hexagonal Y2O2S in P-3m1, No. 164
functional: phonons at Γ and the response to a field (r2SCAN+rVV10)
DC dielectric constant specified in the AMSET settings: 12.9
effective polar optical phonon energy: 60 meV

Cu2ZnSiTeS3 in Cm, No. 8
functional: phonons at Γ and the response to a field (r2SCAN)
DC dielectric constant specified in the AMSET settings: 10.2
effective polar optical phonon energy: 34 meV

orthorhombic LaInO3 in Pnma, No. 62
functional: phonons at Γ and the response to a field (r2SCAN)
DC dielectric constant specified in the AMSET settings: 24.5
effective polar optical phonon energy: 57 meV

HgZn3Se4 in Pmn21
functional: phonons at Γ and the response to a field (r2SCAN)
DC dielectric constant specified in the AMSET settings: 11.6
effective polar optical phonon energy: 21 meV

Na2Ga2GeS6 in Fdd2
functional: phonons at Γ and the response to a field (r2SCAN)
DC dielectric constant specified in the AMSET settings: 8.4
effective polar optical phonon energy: 27 meV

rucklidgeite (PbBi2Te4), temperature: 600, bands: hse06, carriers: holes, doping: 19
functional: phonons at Γ and the response to a field (r2SCAN+rVV10)
DC dielectric constant specified in the AMSET settings: 87.9
effective polar optical phonon energy: 15 meV

In2TeSe4 in I4/m, No. 87
functional: phonons at Γ and the response to a field (r2SCAN+rVV10)
DC dielectric constant specified in the AMSET settings: 18.5
effective polar optical phonon energy: 23 meV

ordered ZnTe0.5S0.5 in Cm, No. 8
functional: phonons at Γ and the response to a field (r2SCAN)
DC dielectric constant specified in the AMSET settings: 10.0
effective polar optical phonon energy: 33 meV

Cu2MgSiSe4 in I-42m, No. 121
functional: phonons at Γ and the response to a field (r2SCAN)
DC dielectric constant specified in the AMSET settings: 9.3
effective polar optical phonon energy: 36 meV

AgIn5Te8 in P-42m, No. 111
functional: phonons at Γ and the response to a field (r2SCAN+rVV10)
DC dielectric constant specified in the AMSET settings: 12.5
effective polar optical phonon energy: 16 meV

ordered Mg0.75Zn0.25S in P-43m, No. 215
functional: phonons at Γ and the response to a field (r2SCAN+rVV10)
DC dielectric constant specified in the AMSET settings: 6.8
effective polar optical phonon energy: 50 meV

Al2TeSe4 in I4/m, No. 87
functional: phonons at Γ and the response to a field (r2SCAN+rVV10)
DC dielectric constant specified in the AMSET settings: 16.3
effective polar optical phonon energy: 28 meV

Sc2GeI2 in R-3m, No. 166
functional: phonons at Γ and the response to a field (r2SCAN+rVV10)
DC dielectric constant specified in the AMSET settings: 20.1
effective polar optical phonon energy: 31 meV

In4SnS8 in R3m, No. 160, temperature: 600, carriers: holes, doping: 19
functional: phonons at Γ and the response to a field (r2SCAN+rVV10)
DC dielectric constant specified in the AMSET settings: 12.4
effective polar optical phonon energy: 36 meV

AlGeTe3 in P-31m, No. 162, temperature: 600, carriers: electrons, doping: 19
functional: phonons at Γ and the response to a field (r2SCAN+rVV10)
DC dielectric constant specified in the AMSET settings: 14.1
effective polar optical phonon energy: 30 meV

In2MoO6 in P42/mnm
functional: phonons at Γ and the response to a field (r2SCAN)
DC dielectric constant specified in the AMSET settings: 39.1
effective polar optical phonon energy: 74 meV